* SnSi7C2Ge6 (R3m), -1.6% biaxial strain in the (0001) plane: BEEF-vdW E(ε) − E(0) 6.403 meV atom⁻¹, average in-plane normal stress (+ tensile, − compressive) -3.260 GPa
* stannite-type copper zinc germanium selenide, (100) in-plane biaxial strain of +2%: CAM-B3LYP E(ε) − E(0) 4.604 meV atom⁻¹, average in-plane normal stress (+ tensile, − compressive) 1.635 GPa
* Zn₃CuS₄ (P-43m), ε_[111] = +1%, uniaxial: SevenNet-0 (machine-learned potential) E(ε) − E(0) 0.597 meV atom⁻¹, uniaxial stress (+ tensile, − compressive) 0.975 GPa
* GaB₃N₂P₂, free-standing 2D crystal, in-plane uniaxial ε = -1%, ⊥ shortest lattice translation: PET-OMat-S (machine-learned potential) E(ε) − E(0) 1.257 meV atom⁻¹, σ2D (uniaxial, tensile positive) -1.998 N/m
* alpha-ferric oxide, under +1.12% shear between [11-20] and [0001]: MACE-MPA-0 (machine-learned potential) E(ε) − E(0) 0.281 meV atom⁻¹, σ_shear 0.732 GPa
* LiAg₂TaSe₄ (I-4), -4.5% strain along the [100] axis, no transverse cell relaxation: PBEsol E(ε) − E(0) 9.236 meV atom⁻¹, uniaxial stress (+ tensile, − compressive) -2.592 GPa
* VNi (P4/mmm), ε_[001] = -1%, uniaxial: MEAM (force field) E(ε) − E(0) 1.298 meV atom⁻¹, uniaxial stress (+ tensile, − compressive) -3.361 GPa
* MoPt₄ (I4/m), (001) in-plane biaxial strain of +1.2%: MEAM (force field) E(ε) − E(0) 3.317 meV atom⁻¹, average in-plane normal stress (+ tensile, − compressive) 2.835 GPa
* AlBN2 (P3m1), +0.75% biaxial strain in the (0001) plane: PET-OMat-S (machine-learned potential) E(ε) − E(0) 1.506 meV atom⁻¹, average in-plane normal stress (+ tensile, − compressive) 3.790 GPa
* Zr₂TiS₄Se₂ (P3m1), ε_[11-20] = +1%, uniaxial: r2SCAN+D3(BJ) E(ε) − E(0) 0.800 meV atom⁻¹, uniaxial stress (+ tensile, − compressive) 1.238 GPa
* Mg2SiS4 (P-3m1), +2% uniaxial strain along [11-20]: PET-OMat-S+D3(BJ) (machine-learned potential) E(ε) − E(0) 1.378 meV atom⁻¹, uniaxial stress (+ tensile, − compressive) 1.128 GPa
* HgIn4As4Se (R3m), +0.75% shear strain between [0001] and [1-100]: vdW-DF2 E(ε) − E(0) 0.086 meV atom⁻¹, σ_shear 0.114 GPa
* HgTa₂O₆ (P4₂/mnm), (001) in-plane biaxial strain of +3%: r2SCAN E(ε) − E(0) 17.36 meV atom⁻¹, average in-plane normal stress (+ tensile, − compressive) 7.426 GPa
* Ba3Zn2Sn4 (C2/m), -1% biaxial strain in the (001) plane: SevenNet-l3i5 (machine-learned potential) E(ε) − E(0) 1.192 meV atom⁻¹, average in-plane normal stress (+ tensile, − compressive) -0.594 GPa
* Cd₅Zn₂Se₂Te₅ (R3m), ε_[0001] = +2.4%, uniaxial: r2SCAN E(ε) − E(0) 3.344 meV atom⁻¹, uniaxial stress (+ tensile, − compressive) 1.507 GPa
* GeSiO₄ (I4₁md), (001) in-plane biaxial strain of -1.5%: BEEF-vdW E(ε) − E(0) 5.335 meV atom⁻¹, average in-plane normal stress (+ tensile, − compressive) -6.147 GPa